Calculated properties

| crystal | system | method | mean in-plane stiffness (2D Young's modulus) [N/m] |
|---|---|---|---|
| carbon | freestanding sheet | DFT (PBE) | 342.7 |
| CdCl2 | sheet | DFT (PBEsol) | 27.07 |